rVV10 gives GeSc3SbS7 (space group P3m1) a formation energy of -1.39 eV/atom.
MACE-MPA-0 (machine-learned potential) gives Ba2CeSnO6 (space group P4/mmm, No. 123) a formation energy of -2.82 eV/atom.
BLYP predicts that titanium orthosilicate (TiSiO4) (space group P-3m1, No. 164) (remark: doubtful: it includes the strain energy of another functional's geometry) has a formation energy of -2.89 eV/atom.
PBE gives PdNiSi (space group F-43m, No. 216) a formation energy of -0.16 eV/atom.